TASK gives a (100) film of CuAuRb2Te2 (approximately 8 Å thick, indexed in the unit cell of the ordered structure) an electron affinity of 1.14 eV.

rVV10 predicts that a sheet of CdI2-type VBr2 (1 layer thick) (remark: not the ground state) has an electron affinity of 3.42 eV.

HSE12s predicts that a (001) film of HfCdF6 (t ≈ 8 Å, outermost F atoms replaced with Br) has an electron affinity of 4.01 eV.

HLE17 gives CuScOS(101) in P4/nmm (13.2 Å thick film) (remark: doubtful: the cells may differ in a second way, such as a distortion that only some of them made, so their differences needn't come from the stated change) an electron affinity of 4.40 eV.

DFT (r2SCAN) predicts that Pb2O3(001) in P21/c (7.2 Å thick film) has an electron affinity of 4.44 eV.

DFT (r2SCAN) gives Mg2BaP2O8(10-11) in P-3 (8.0 Å thick film) an electron affinity of 1.53 eV.

rVV10 predicts that a sheet of WSSe in Pmma (4-layer) has an electron affinity of 4.11 eV.

optB88-vdW predicts that the (001) surface of CsC2N5 in C2/c (15.0 Å film) has an electron affinity of 2.41 eV.

rVV10 predicts that a (110) film of BeGeN2 (roughly 7 angstroms thick, using the ordered phase's crystallographic axes, outermost beryllium atoms replaced by cadmium) has an electron affinity of 4.02 eV.

PBEsol+D3 gives Al5As3Sb2(010) in Cm (8.3 Å thick film) an electron affinity of 4.15 eV.

DFT (r2SCAN) predicts that KN3(11-20) in R-3m (6.2 Å thick film) has an electron affinity of 0.56 eV.

DFT (r2SCAN) predicts that double perovskite TaYSr2O6(010) (8.8 Å thick film) has an electron affinity of 1.80 eV.

r2SCAN+D3(BJ) predicts that a sheet of AsSeCl in P3m1 (1 layer thick) (remark: doubtful) has an electron affinity of 4.07 eV.

HISS gives the (010) surface of GeSi5 in P21/m (7.7 Å film, hydrogen-capped) an electron affinity of 3.19 eV.

hybrid DFT (HSE06) gives K2CsAt3(10-10) in P-3m1 (4.5 Å thick film) an electron affinity of 2.21 eV.

DFT-PBEsol predicts that the (100) surface of Ga4AlAs5 in I-4 (18.0 Å film) has an electron affinity of 3.73 eV.